First-principles data

* amorphous Zn₃₄.₅Ge₁₀.₃O₅₅.₂: r2SCAN with HSE06's shift (remark: a learned potential made the glass) index of refraction at 633 nm 1.955
* melt-quenched amorphous 60.4In2O3–12.6Ga2O3–19.8ZnO–7.2Al2O3 (mol%): r2SCAN with HSE06's shift (remark: a learned potential made the glass) index of refraction at 633 nm 2.064
* amorphous Zn₁₃.₇Sn₁₁.₈In₇.₈Si₅.₉O₆₀.₈: r2SCAN with HSE06's shift (remark: a learned potential made the glass) index of refraction at 633 nm 1.962
* amorphous Sn₂₇.₂Ge₄.₈Zn₂O₆₆: r2SCAN with HSE06's shift (remark: a learned potential made the glass) index of refraction at 633 nm 2.027
* amorphous In₂₅.₄Zn₁₀.₂Si₅.₃O₅₉: r2SCAN with HSE06's shift (remark: a learned potential made the glass) index of refraction at 633 nm 2.007
* amorphous Si:H (76 at.% Si and 24 at.% H, 2.285 g/cm3): r2SCAN with HSE06's shift (remark: a learned potential made the glass; this method failed a lab check: refractive index) index of refraction at 633 nm 3.891
* amorphous In₁₇.₈Sn₁₂.₃Si₄.₄Hf₁.₈O₆₃.₇: r2SCAN with HSE06's shift (remark: a learned potential made the glass) index of refraction at 633 nm 2.002
* amorphous In₁₈.₈Ga₁₃.₈Zn₉.₂O₅₈.₂: r2SCAN with HSE06's shift (remark: a learned potential made the glass) index of refraction at 633 nm 2.040
* amorphous Zn₃₈.₁Al₉.₅O₅₂.₄: r2SCAN with HSE06's shift (remark: a learned potential made the glass) index of refraction at 633 nm 1.928
* amorphous SiCN:H (51 at.% Si, 24 at.% C, 12 at.% N and 13 at.% H, 2.488 g/cm3): r2SCAN with HSE06's shift (remark: a learned potential made the glass; this method failed a lab check: refractive index) index of refraction at 633 nm 2.906
* amorphous Zn₃₅.₃Ga₁₁.₈O₅₂.₉: r2SCAN with HSE06's shift (remark: a learned potential made the glass) index of refraction at 633 nm 2.005
* amorphous In₂₃.₃Al₁₀Zn₈.₃O₅₈.₃: r2SCAN with HSE06's shift (remark: a learned potential made the glass) index of refraction at 633 nm 1.997
* amorphous Sn₁₅.₁Ga₈.₅Zn₈.₅Al₆.₆O₆₁.₃: r2SCAN with HSE06's shift (remark: a learned potential made the glass) index of refraction at 633 nm 1.952
* amorphous In44Zn34Sn22 oxide: r2SCAN with HSE06's shift (remark: a learned potential made the glass) index of refraction at 633 nm 2.128
* amorphous SiC:H (30 at.% Si, 30 at.% C and 40 at.% H, 1.996 g/cm3): r2SCAN with HSE06's shift (remark: a learned potential made the glass; this method failed a lab check: refractive index) index of refraction at 633 nm 2.176
* amorphous Si51H49 at 1.720 g/cm³: r2SCAN with HSE06's shift (remark: a learned potential made the glass; this method failed a lab check: refractive index) index of refraction at 633 nm 2.821
* amorphous Zn74Ge26 oxide: r2SCAN with HSE06's shift (remark: a learned potential made the glass) index of refraction at 633 nm 1.930
* amorphous In₂₈.₅Zn₉.₅Sn₃.₃O₅₈.₈: r2SCAN with HSE06's shift (remark: a learned potential made the glass) index of refraction at 633 nm 2.143
* amorphous Sn₂₈.₆Zn₇.₁O₆₄.₃: r2SCAN with HSE06's shift (remark: a learned potential made the glass) index of refraction at 633 nm 2.086
* amorphous Sn₂₄.₁Zn₉.₃Ga₃.₇O₆₃: r2SCAN with HSE06's shift (remark: a learned potential made the glass) index of refraction at 633 nm 2.066
* amorphous In₁₃.₄Sn₁₁.₁Zn₈Ge₅.₇O₆₁.₈: r2SCAN with HSE06's shift (remark: a learned potential made the glass) index of refraction at 633 nm 2.062
* amorphous SiC₀.₂₈₂ (2.419 g/cm3): r2SCAN with HSE06's shift (remark: a learned potential made the glass; this method failed a lab check: refractive index) index of refraction at 633 nm 3.786
* amorphous SiCOH (atomic ratio Si:C:O:H = 38:35:6:21, 2.064 g/cm3): r2SCAN with HSE06's shift (remark: a learned potential made the glass; this method failed a lab check: refractive index) index of refraction at 633 nm 2.200
* amorphous Zn₃₀.₉Ga₁₁.₅In₃.₇O₅₃.₈: r2SCAN with HSE06's shift (remark: a learned potential made the glass) index of refraction at 633 nm 2.010